| Compound | Case | Method | Remark | ¹¹⁵In nuclear quadrupole coupling constant (C_Q) [MHz] |
|---|---|---|---|---|
| amorphous InGaZnO4 of low density (4.75 g/cm³) | In atom (bonded to 5 O; 2.76 Å from the defect) at interstitial H (charge -1; as a hydroxyl; nearest metals In at 2.5 Å, Zn at 2.6 Å, In at 2.8 Å, Zn at 2.8 Å and Zn at 2.8 Å) | HSE06 on r2SCAN geometries | such values missed their lab check, which had only other elements; a learned potential made the glass; metals trap two of the electrons, and in HSE06 such forms are almost never as stable as charge +1; includes a lasting rearrangement of the glass | -219 |